{"compound": "surface step Ru(acac)3* → Ru(acac)2* + acac* on a slab of Ru(10-15) carrying 5.9 preadsorbed CO per nm²", "system": "1.69 nm² cell, acac: acetylacetonate", "method": "harmonic transition-state theory on r2SCAN+rVV10//rev-vdW-DF2", "remark": "the same calculation in rev-vdW-DF2 missed its lab check on clean surfaces' barriers; may be too fast, as any rise to the separated fragments isn't counted", "log10 of the forward rate coefficient in s⁻¹ at 200 °C": 8.5, "log10 of the forward rate coefficient in s⁻¹ at 300 °C": 9.3, "log10 of the forward rate coefficient in s⁻¹ at 400 °C": 10.0}
{"compound": "HCOOH* → COOH* + H* on Mo(110) precovered with 10.7 CO/nm²", "system": "simulation cell of 1.12 nm² in the surface plane", "method": "rev-vdW-DF2", "remark": "not checked against measurements", "energy change of the surface reaction, each species adsorbed on its own [eV]": -0.32}
{"compound": "antipolar orthorhombic HfO₂ (space group Pbca) in which aluminum and silicon substitute for 12.5% and 6.25% of the cations, respectively, and 3.12% of the oxygen sites are left empty to compensate", "system": "zero stress, one Hf₂₆Al₄Si₂O₆₂ special quasirandom structure (SQS)", "method": "r2SCAN+rVV10", "remark": "not checked against measurements", "min(a_pc, b_pc, c_pc) [Å]": 4.940, "intermediate pseudocubic lattice parameter [Å]": 5.012, "longest cell edge in the pseudocubic setting [Å]": 5.144}
{"compound": "the transition state in the aqueous oxidation of the Si-Ge bond of Si(GeH3)3-GeH3 (a cluster model of SiGe) by H2O2 with HF", "system": "3 further explicit waters, etchant at 1 mol/L, its parts already together, one-step oxidation; at this point: Si-O forms, Ge-O forms, Si-Ge breaks, O-O breaks and 4 H transfers", "method": "ωB97M-V/SMD//B3LYP-D4", "Wiberg index of the scissile Si–Ge bond to the leaving group": 0.74, "intrinsic atomic orbital (IAO) charge on the Si center [e]": 0.37, "IAO charge on the leaving Ge [e]": 0.22, "bond order (Wiberg) of the nascent Si–O bond": 0.43}
{"compound": "rocksalt magnesia", "system": "Ti–vacancy defect pair (TiMg–VO), charge +1, spin 1/2, about C2v symmetry, nucleus: Ti with 5 O at 2.01 to 2.13 Å, part of the defect and with the most spin", "method": "HSE06", "remark": "not checked against measurements", "nuclear quadrupole coupling constant C_Q of ⁴⁷Ti [MHz]": 21.7, "η_EFG": 0.59}
{"compound": "HfO2 on Si(001)", "system": "O atom (bonded to 4 Hf at 2.04 to 2.41 Å; 2.6 Å from the defect's centre; 3.4 Å into the amorphous HfO2 from the interface) at an O vacancy (charge 0; 2.7 Å into the amorphous HfO2 from the interface) in a stack", "method": "PBEsol ΔSCF on HSE06 geometries", "remark": "atoms' shifts narrowly missed their lab check; one small model of the interface", "core-level shift (CLS) of O 1s from its mean binding energy inside the pristine (defect-free) amorphous HfO₂ [eV]": -0.24, "initial-state O 1s CLS vs. the mean line of the defect-free a-HfO₂ interior [eV]": -0.03, "core-hole screening part of the oxygen 1s XPS peak shift from the mean position inside the defect-free amorphous HfO₂ layer [eV]": -0.21}
{"compound": "parallel bilayer WSi₂N₄, AbBcBbA BcCaCcB → AbBcBbA CaAbAaC sliding", "system": "ε_xx = ε_yy = -4%, atomic planes listed from the bottom, A/B/C for anions and a/b/c for cations", "method": "HSE06-D3(BJ) on r2SCAN+rVV10 geometries", "remark": "not checked against measurements", "change in the electrostatic potential offset (upper vacuum plateau minus lower) [mV]": -161.7, "half the magnitude of the change in 2D out-of-plane polarization on switching [pC/m]": 0.716}
{"compound": "near-interface hydrogen interstitial in a-SiO₂/ML-MoS₂", "system": "0.4 Å into monolayer MoS₂ from interface 1, bonded to 1 O in charge state +1 and to 1 S in charge state -1", "method": "TASK", "remark": "one site in one model; includes a wider rearrangement of the stack; its depth differs with its charge; the same calculation in HSE06 missed its lab check", "CTL (+1/0) referenced to the VBM of single-layer MoS₂ [eV]": 1.31}